Computed values

| Compound | Space group | Case | Theory | Remark | Result | experiment |
|---|---|---|---|---|---|---|
| Al1 Ga1 In1 Sb3 | P3m1, No. 156 | - | r2SCAN | doubtful: the gap is so narrow that the bands may be inverted | directional harmonic mean hole mass ⟨1/mh*⟩⁻¹ 0.075 mₑ | - |
| NbWSe4 | - | sheet, +1.5% biaxial strain in its plane | r2SCAN | - | workfunction 5.54 eV | - |
| calcium nitride bromide | R-3m, No. 166 | +1.5% equibiaxial strain in (0001) | SevenNet-0 (machine-learned potential) | - | strain energy 3.641 meV/atom; average in-plane stress (σxx + σyy)/2 (tensile > 0) 1.770 GPa | - |
| C5 Ge1 Pb6 | P3m1, No. 156 | - | rev-vdW-DF2 | - | formation enthalpy 1.32 eV/atom | - |
| TaAsCl | - | sheet, +3.2% uniaxial strain along a shortest lattice vector, other dimensions held | PBE | - | density of states within about 0.2 eV of the Fermi energy 0.672 states/eV per atom; uniaxial stress (tension positive) 0.897 N/m | - |
| cubic hafnium oxide | Fm-3m, No. 225 | - | PBE | - | formation enthalpy -3.48 eV/atom | HfO2 (phase not stated): formation enthalpy = -1113 kJ/mol (298 K) |
| ZrTiO4 | C2/m | - | PBE | - | electron band mass 1.83 mₑ | - |
| W3MoGeSi7 | Pm | -3% biaxial strain in the (010) plane | r2SCAN | - | V/N 12.9 Å^3/atom | - |